With HSE06, we obtain for In<sub>4</sub>SSeSn<sub>2</sub> (I-4) a mixing energy relative to In<sub>2</sub>SnSe and In<sub>2</sub>SnS in the I-42d structure of 1.267 meV/atom.